Simulation summary

Crystal & Case & Theory & Remark & Isotropic ⁸⁹Y hyperfine coupling a [MHz] & Axial ⁸⁹Y hyperfine coupling b (A∥ = a + 2b) [MHz] \\
\hline
cubic Y$_2$O$_3$ & $\mathrm{Hf_{Y}}$, charge 0, spin 1/2, on the Y site with 6 O at a mean 2.28 Å, about C1 symmetry, nucleus: Y with 6 O at 2.27 to 2.36 Å, 3.82 Å from the atom with the most spin & DD-PBE0 on HSE06 geometries & hardly checked against measurements for such a metal; the orbital term is left out, and may be large; the isotropic part lacks core polarization & -28.8 & -1.40 \\